Simulation summary

At the r²SCAN on r²SCAN+rVV10 geometries level, a surface Ti atom (bonded to H and 8 Si, and to As of the adsorbate; level with the adsorbate-free surface's top heavy atom) beside reacted AsH3 (split into AsH2 (on Si and Ti) and H (on Si and Ti)) on TiSi₂(001) (Strukturbericht C54, clean surface) (coverage 0.64 per nm²) (remark: the thin slab distorts; the surface is metastable, as it has a lower form; other products may be lower) shows a Bader charge on Ti in the ground state of 1.29 e and a Bader atomic charge q(Ti) in the core-hole final state, hole charge counted of 0.88 e.
According to r²SCAN on r²SCAN+rVV10 geometries, a surface Ti atom (bonded to 5 N, and to O of the adsorbate; 0.1 Å below the adsorbate-free surface's top heavy atom) beside intact adsorbed BuOH on bare TiN(100) (coverage 0.86 per nm²) has a Bader charge on Ti in the ground state of 1.87 e and a Bader atomic charge q(Ti) in the core-hole final state, hole charge counted of 1.49 e.
At the r²SCAN on r²SCAN+rVV10 geometries level, a surface Ti atom (bonded to 6 O; 1.5 Å below the adsorbate-free surface's top heavy atom) beside reacted MoF6 (split into F5MoO (with O from the slab, on Ti) and F (on Ti)) on hydroxylated (001) surface of anatase TiO₂ with 4.7 terminal OH groups per nm² (coverage 0.78 per nm²) (remark: the real surface's full reconstruction is left out; other products may be lower) shows a Bader charge on Ti in the ground state of 2.34 e and a Bader atomic charge q(Ti) in the core-hole final state, hole charge counted of 2.14 e.